- Sr2ZnO3 (100) [Pnma], Sr termination above O, from the bulk band edges: HSE06 VBM depth below vacuum 4.8 eV
- alpha-Li3AlH6 (11-20), half a layer of Li termination above 2 H, from the bulk band edges: HSE06 VBM depth below vacuum 5.2 eV
- Bi2WO6 [Aea2], (100) surface, ending in half a plane of O over O, Bi, W, Bi, O and 4 O, from the bulk band edges: r2SCAN VBM depth below vacuum 7.0 eV
- pseudowollastonite (CaSiO3) [C2/c], (010) surface plane, 2 O termination above 2 Si, 4 O, 4 Ca, 4 O, 2 Si, 2 O and Ca4Si2O10, from the bulk band edges: r2SCAN VBM depth below vacuum 6.6 eV
- Ba2CrO4 (001) [P21/c], Ba termination above O, pattern: 1 of 2 that end so, from the bulk band edges: r²SCAN+U VBM depth below vacuum 2.3 eV
- Ba3CaPdO6 (10-11) [R-3c], O termination above BaCa, from the bulk band edges: HSE06 VBM depth below vacuum 4.4 eV
- SrCu2S2 (100) [Pnma], half a layer of Sr termination above S, from the bulk band edges: r2SCAN VBM depth below vacuum 3.4 eV
- LiSr4B3N6 [Im-3m], (211) surface, ending in half a plane of N over half a plane of Sr2B2, N, half a plane of N and LiSr2B, from the bulk band edges: r2SCAN VBM depth below vacuum 4.0 eV
- body-centered tetragonal NbO2 (100) [I41/a], O termination above O and Nb, from the bulk band edges: HSE06 VBM depth below vacuum 5.0 eV
- LaAuSe2 (110) [Pbcm], Se termination above La, from the bulk band edges: r²SCAN+rVV10 VBM depth below vacuum 5.0 eV
- Sr4ZrTi3O12 [P4/mmm], (100) surface, ending in ZrTi3O8 over Sr4O4, from the bulk band edges: r2SCAN VBM depth below vacuum 6.5 eV
- SrCaZnSbAs (130) [Cmc21], Ca termination above Zn, from the bulk band edges: r²SCAN+rVV10 VBM depth below vacuum 3.2 eV
- BaNd2PtO5 [P4/mbm], (100) surface, ending in Nd over 2 O, from the bulk band edges: r2SCAN (remark: 4f levels left out) VBM depth below vacuum 3.4 eV
- InBF4 (100) [Pnma], F (out of BF) termination above B (out of BF) and 2 F, from the bulk band edges: r2SCAN VBM depth below vacuum 7.8 eV
- RbCd(CO3)F (0001) [P-6m2], half a layer of RbF termination above CdCO3, from the bulk band edges: HSE06 VBM depth below vacuum 5.8 eV
- C8H7NdO9 (001) [P-1], O (out of HO) termination above O, half a layer of C, H, H (out of HO) and HO, from the bulk band edges: r²SCAN+rVV10 (remark: 4f levels left out) VBM depth below vacuum 9.1 eV